Computed values

formula  case  method  remark  Bader atomic charge Q of the attacked niobium centre [e]  leaving O Bader charge [e]  QTAIM charge of the molecule's N atom [e]  net Bader charge on the transferring H [e]
Nb2O5 with an amorphous structure  reaction Nb-O + NH3 → Nb-NH2 + H-O of one molecule with one Nb-O bond, at one 3.39 Å bond picked for a low transition state, with the attacked Nb bonded to 5 O, and the leaving O to 2 Nb at angles of 113° and 134° to the bond, with the molecule beside it, before it reacts  r2SCAN+rVV10  a learned potential made the glass; other bonds change too  2.76  -1.08  -1.26  0.47